Computed values

At the r2SCAN meta-GGA level, rhombohedral GaRuMn$_3$V$_3$ (R$\bar{3}$m) shows a modulus of rigidity (G) of 79 GPa and a Young's modulus E of 194 GPa.

According to r2SCAN+rVV10, Rh2RuTe6 (P-31m) has a net magnetic moment μ of 0.0 Bohr magnetons per atom.

At the r2SCAN meta-GGA level, CaTiRhAgBi3 (Pmm2) shows a volume per atom of 25 A^3/atom.

At the r2SCAN meta-GGA level, MgNi3Fe5Cr3O16 (Cm) shows a ΔH$_f$ of -1.9 eV atom⁻¹.

According to r2SCAN meta-GGA, a chalcopyrite InLiTe$_2$(110) slab has an E$_{vac}$ − E$_{VBM}$ of 5.8 eV.

At the r2SCAN meta-GGA level, cubic NbO (Pm$\bar{3}$m) shows a modulus of rigidity (G) of 159 GPa and a Young's modulus E of 395 GPa.

According to r2SCAN meta-GGA, hexagonal GaFe$_3$Ti$_3$Si$_2$ (P$\bar{6}$2m) has a mass per unit volume of 5.92 g/cm³, a formation energy ΔE$_{cp}$ relative to the most competing phases of 48 meV/atom, a cohesive energy of the solid of 4.99 eV atom⁻¹ and a density of states at the Fermi level of 0.45 per eV per atom.

At the r2SCAN+DMFT at 600 K with U = 6.3 eV, J = 0.7 eV and a fixed double counting level, monoclinic V$_2$Ti$_2$MgN$_5$ (C2/m) (u: 6.3, j: 0.7, double counting: fixed, bands: r2scan, kelvin: 600) shows a magnetic-ion share of the DMFT DOS at the gap edge where that share is smaller (0 if gapless or if a wide band sets the gap) of 0.00 %.

According to r2SCAN+rVV10, Ni4Pd (Cm) has a ΔH$_f$ of 0.0 eV atom⁻¹.

According to r2SCAN meta-GGA, orthorhombic Ag$_2$Sr$_2$O$_3$ (Pmmn) has a volume per atom of 20 A^3/atom.

At the DFT (PBEsol) level, monoclinic Cu$_2$PdSb$_2$ (P2$_1$/m) shows a volume per atom of 18 A^3/atom.

According to r2SCAN meta-GGA, orthorhombic FeCrGe (Pnma) (spin polarisation off) has a ΔH$_f$ of 0.3 eV atom⁻¹.

According to HSE06 hybrid DFT, orthorhombic CoNi$_3$O$_4$ (Cmmm) has a volume per atom of 9 A^3/atom.

According to r2SCAN meta-GGA, hexagonal ZnSiO$_2$ (P$\bar{6}$m2) has a ΔH$_f$ of -2.1 eV atom⁻¹.

According to r2SCAN+rVV10, tetragonal Ta$_3$Sb$_4$ (I4/mmm) has a ΔH$_f$ of 0.0 eV atom⁻¹.

At the r2SCAN meta-GGA level, YZrIrO6 (Pna21) shows a mass per unit volume of 6.99 g/cm³, a formation energy ΔE$_{cp}$ relative to the most competing phases of 66 meV/atom and a cohesive energy of the solid of 6.37 eV atom⁻¹.

At the r2SCAN+rVV10 level, rhombohedral RhZnLa$_2$Se$_6$ (R$\bar{3}$m) shows a ΔH$_f$ of -1.2 eV atom⁻¹.

At the r2SCAN+rVV10 level, a triclinic CdI$_2$Cl$_3$(010) slab (P$\bar{1}$) (remark: may be polar) shows a γ$_{surf}$ of 0.2 J/m2.

At the r2SCAN+rVV10 level, monoclinic Mg$_2$(CH$_2$O$_2$N)(BO$_3$) (C2) shows a modulus of rigidity (G) of 12 GPa and a Young's modulus E of 33 GPa.

According to r2SCAN+rVV10, triclinic Nb$_2$BiO$_7$ (P$\bar{1}$) has a calculated E$_g$ of 2.2 eV.

At the r2SCAN meta-GGA level, B2 MgAu (Pm-3m) shows a bulk modulus B$_0$ of 93 GPa.

At the r2SCAN meta-GGA level, Li2NiN (P-3m1) shows a largest site-resolved magnetic moment of 0.48 μ_B, a volume magnetization μ$_{0M}$ of 0.00 T, an absolute value of the spin polarization at E$_F$ of 0.00 % and a lowest energy among non-FM spin configurations, referenced to FM of -21 meV per magnetic atom.

At the r2SCAN meta-GGA level, orthorhombic Ni$_3$CaBaGe$_2$ (Pmma) shows a ΔH$_f$ of -0.5 eV atom⁻¹.

At the r2SCAN+rVV10 level, Bi2RuO7 (C2/c) shows a mass per unit volume of 6.54 g/cm³, a formation energy ΔE$_{cp}$ relative to the most competing phases of 177 meV/atom and a cohesive energy of the solid of 4.11 eV atom⁻¹.